| Formula | Case | Theory | Remark | Result |
|---|---|---|---|---|
| Ti-doped 4H-SiC (P6₃mc, 3.0×10²¹ cm⁻³, 6.25% of C sites substituted) | ordered array of neutral impurities on quasi-cubic (k) sites, 4 nearest-neighbor Si, pure host's r2SCAN lattice, local symmetry C1h, spin-orbit coupling neglected | TASK on r2SCAN geometries | not checked against measurements; the structure may be peculiar to so small a cell; the conduction band edge is ill-defined | ΔE of the fourth-lowest split CBM level relative to the undoped CBM 0.765 eV; share of the conduction band edge spectral weight carried by its fourth-lowest sublevel 8 % |
| 2H-WSe2:Mn (P63/mmc, [Mn] = 6.7×10²⁰ cm⁻³, 4.17% of W sites) | bulk layered host, neutral dopants in periodic supercell geometry, lattice held at undoped r2SCAN+rVV10 values, site sym. mm2, w/o SOC | r2SCAN on r2SCAN+rVV10 geometries | not checked against measurements; another form is close in energy, and other methods may prefer it | shift on doping of the fourth-lowest level into which the conduction band edge splits (majority spin) 0.263 eV; spectral weight of the fourth-lowest level into which the conduction band edge splits (majority spin) 16 % |